First-principles data

crystal & system & theory & remark & result \\
\hline
monoclinic HfO$_{2}$($\bar{1}$11) with oxygen replaced by sulfur at 6.9 per nm², starting from the clean surface & recoil ejection of HfS from the surface, kick along the outward normal to the group HfS as a whole with ligands that it shared with its neighbours, which has 4 Hf-S and 1 S-Hf bonds to the surface and whose Hf lies 1.21 Å below the highest atom, 1.31 nm² cell at 0 K, one trajectory after a recoil of 16.34 eV, the departing fragment being the kicked atoms with any ligands that hung on them, less any that have broken away & r²SCAN molecular dynamics & - & force pulling the departing fragment back (at 14.63 fs) 4.22 eV/Å; force pulling the departing fragment back (at 29.33 fs) 3.32 eV/Å; force pulling the departing fragment back (at 44.66 fs) 2.88 eV/Å; force pulling the departing fragment back (at 58.15 fs) 2.95 eV/Å; force pulling the departing fragment back (at 75.43 fs) 3.62 eV/Å; force pulling the departing fragment back (at 96.43 fs) 4.74 eV/Å \\
initially clean Mo(110) with 3.6 N atoms added per nm² & recoil ejection of MoN from the surface, kick along the outward normal to the group MoN as a whole with ligands that it shared with its neighbours, which has 10 Mo-Mo and 2 N-Mo bonds to the surface and whose Mo lies 1.08 Å below the highest atom, 0.84 nm² cell at 0 K, one trajectory after a recoil of 10.93 eV, the departing fragment being the kicked atoms with any ligands that hung on them, less any that have broken away & r²SCAN molecular dynamics & - & force pulling the departing fragment back (at 134.97 fs) 1.25 eV/Å; force pulling the departing fragment back (at 199.18 fs) 1.06 eV/Å; force pulling the departing fragment back (at 232.86 fs) 0.23 eV/Å \\
initially clean Al(111) with 14.5 Cl atoms added per nm² & recoil ejection of Al2Cl6 from the surface, kick along the outward normal to the group Al2Cl6 as a whole, which has 1 Al-Cl bond to the surface and whose Al lies 1.21 Å below the highest atom, 0.83 nm² cell at 0 K, one trajectory after a recoil of 4.544 eV, the departing fragment being the kicked atoms with any ligands that hung on them, less any that have broken away & r²SCAN molecular dynamics & the fragment may still share charge with the slab where its flight was stopped & force pulling the departing fragment back (at 268.88 fs) 0.97 eV/Å; force pulling the departing fragment back (at 315.63 fs) -0.59 eV/Å; force pulling the departing fragment back (at 366.27 fs) -0.77 eV/Å \\
Si0.5Ge0.5(100), with OH on each dimer's Si and H on its Ge, on alternate sides of the row & recoil ejection of GeH from the surface, kick along the outward normal to the group GeH as a whole, which has 1 Ge-Ge and 2 Ge-Si bonds to the surface and whose Ge lies 2.12 Å below the highest atom, 1.22 nm² cell at 0 K, one trajectory after a recoil of 8.166 eV, the departing fragment being the kicked atoms with any ligands that hung on them, less any that have broken away & r²SCAN molecular dynamics & - & force pulling the departing fragment back (at 11.8 fs) 3.19 eV/Å; force pulling the departing fragment back (at 23.8 fs) 4.19 eV/Å; force pulling the departing fragment back (at 38.8 fs) 3.64 eV/Å; force pulling the departing fragment back (at 57.32 fs) 1.96 eV/Å; force pulling the departing fragment back (at 82.86 fs) 0.69 eV/Å; force pulling the departing fragment back (at 112.17 fs) 0.89 eV/Å \\